Simulation summary

NbAu2 (space group P6/mmm) by PBEsol+DMFT => calculated band gap 0.00 eV
Ag3DyGa2 (space group P6/mmm, hexagonal) by hybrid DFT (HSE06) => magnetic moment 0.74 μB/atom
Cl (space group Cmce), at 4 GPa by HSE06+D3 => calculated band gap 4.16 eV
HSeTl (space group P-1, triclinic) by rVV10 => electron effective mass 0.24 m_e